Computed values

Li2Cu2TeO6 (space group C2/m), neutral copper-on-lithium antisite defect, 33-atom cell, from the pure elements; HSE (remark: doubtful: it includes the strain energy of another functional's geometry); E_form: 3.75 eV
Mg14SiSb (space group P-6m2), neutral oxygen at an interstitial site, 32-atom cell, from the pure elements; GGA-PBEsol; E_form: -4.54 eV